B2GP-PLYP-D3(BJ)//ωB97X-D3(BJ) predicts that the gas-phase dissociative electron attachment e⁻ + AsCl2(OEt) → AsCl2 + OEt⁻ (remark: not checked against measurements) has a thermodynamic threshold (T = 0 K) of 1.62 eV.